Computed values

## GaAl3O6 (space group R3), Zn substituting for Ga, 1 in 4
mBJ results
net spin moment of the cell: 1 μB
largest spin moment on one atom: 0.131 μB

## Li2TaNbO6 (space group R3), neutral Ta vacancy, 40-atom cell
WC results
net spin moment of the cell: 5 μB
largest spin moment on one atom: 0.954 μB

## vanadium niobium oxide VNbO$_4$ (space group #109)
AM05 results
density of states within about 0.4 eV of the Fermi level: 0.428 states/eV per atom
spin polarisation near the Fermi level: 90.77 %
largest spin moment on one atom: 1.684 μB

## 4H-silicon carbide(10$\bar{1}$0), 10.7 Å thick hydrogen-passivated film
DFT (PBE) results
calculated band gap: 2.58 eV
measured: bulk SiC (4H, P63mc): band gap = 3.26 eV (below 5 K)

## hafnium zirconium nitride HfZrN$_2$ (space group #123), (110) face, 4.6 Å slab
DFT (PBE) results
surface energy: 1.49 J/m2

## InGa4PSb4 (space group Cm), (010) surface, 8.6 Å film
SevenNet-0 (machine-learned potential) results
surface energy: 0.35 J/m2

## Al3As2P (space group Cmc21)
DFT (PBE) results
volume: 22.6 Å³/atom

## ε-TiH2 (space group I4/mmm), (101) surface, 12.7 Å film
r2SCAN meta-GGA results
work function: 4.07 eV